{"compound": "RhH(PF3)4 on Rh(111) with 7.6 preadsorbed O atoms per nm²", "system": "slab cell with a surface area of 1.57 nm²", "method": "r2SCAN+rVV10//rev-vdW-DF2", "remark": "the same calculation in rev-vdW-DF2 missed its lab check on clean surfaces; an adsorbed state may be short-lived; it may split as it lands; the layer has a lower arrangement that the search missed; the search may have missed a lower arrangement of the layer; the slab's lower magnetic state isn't used; it binds differently on the clean surface", "change in adsorption energy from the clean surface (positive if weaker) [eV]": 1.35}
{"compound": "amorphous oxide with a metal composition of In:Ga:Zn = 1:4:1", "system": "O atom (bonded to 2 Ga and 2 Zn; 2.69 Å from the defect) at an O vacancy holding one H (charge -1; as H on metal; the missing O was bonded to 1 In, 1 Ga and 2 Zn; nearest metals Zn at 1.9 Å, Zn at 2.0 Å, Ga at 2.2 Å, In at 2.2 Å and Ga at 3.4 Å)", "method": "HSE06 on r2SCAN geometries", "remark": "such values missed their lab check; a learned potential made the glass; metals trap two of the electrons, and in HSE06 such forms are almost never as stable as charge +1; includes a lasting rearrangement of the glass; the sign means little, as η is near 1", "quadrupole coupling C_Q of ¹⁷O [MHz]": 3.61}